First-principles data

compound, case, functional, remark, "low-frequency dielectric constant for E ⊥ c, clamped cell", clamped static relative permittivity along the c axis
"wurtzite GaN alloyed with Zn and Zr at 8.33% and 8.33% of the cation sites, respectively", "stress-free, one quasi-random Ga40Zn4Zr4N48 cell", DFT (PBEsol), not checked against measurements, 11.05, 13.79
wurtzite AlN with Ca on 8.33% of the cation sites and Si on 8.33% of the cation sites, "(0001) film at -3% biaxial strain, one quasi-random Al40Ca4Si4N48 cell", DFT (r2SCAN), not checked against measurements, 7.98, 9.59
wurtzite Al0.83Sc0.17N with Lu on 8.33% of the cation sites, "stress-free, one quasi-random Al36Sc8Lu4N48 cell", r²SCAN+rVV10, -, 9.01, 11.83
wurtzite Al0.75Sc0.25N with Zn on 8.33% of the cation sites and Si on 8.33% of the cation sites, "stress-free, one quasi-random Al28Sc12Si4Zn4N48 cell", DFT (PBEsol), -, 10.09, 13.58
wurtzite GaN with 25% B on the cation sublattice, "stress-free, one quasi-random Ga36B12N48 cell", DFT (LDA), not checked against measurements, 9.89, 12.17
wurtzite Al0.67Sc0.33N with Ga on 8.33% of the cation sites, "(0001) film at +1% biaxial strain, one quasi-random Al28Sc16Ga4N48 cell", r²SCAN+rVV10, not checked against measurements, 9.72, 14.00
"wz-Al0.75Sc0.25N with Ti and compensating vacancies on 18.8% and 6.25% of the cation lattice sites, respectively", "stress-free, one quasi-random Al24Sc12Ti9N48 cell", DFT (r2SCAN), -, 11.25, 21.39
wurtzite GaN with 29.2% Sc on the cation sublattice, "stress-free, one quasi-random Ga34Sc14N48 cell", DFT (r2SCAN), not checked against measurements, 10.60, 12.76